When the band of the antisymmetric Ga-N stretch of N bonded to three Ga and Hf (mixed with the motion of the slab's own bonds; Ga-N stretch of N bonded to three Ga and Hf; the 2nd highest in wavenumber of 3 such; 2 modes per cell) at the reacting site after the step HfCl4 → HfCl3* + Cl* on uncovered GaN(10-10) (1.0 nm² cell) is calculated with r²SCAN+rVV10 (remark: the product may have lower forms), the minimum harmonic wavenumber among the band's modes is 613 cm^-1 and the harmonic wave number of the uppermost mode in the band is 638 cm^-1. When a lone In adatom at a square-microfaceted A step on Al(111) is calculated with transition-state theory on r²SCAN+rVV10 (remark: this method missed its lab check on barriers), the rate constant k(25 °C) per path for descent of the step by hopping is 3.4e+08 s⁻¹, the rate constant k(100 °C) per path for descent of the step by hopping is 1.7e+09 s⁻¹, the rate constant k(250 °C) per path for descent of the step by hopping is 1.1e+10 s⁻¹ and the rate constant k(400 °C) per path for descent of the step by hopping is 2.9e+10 s⁻¹.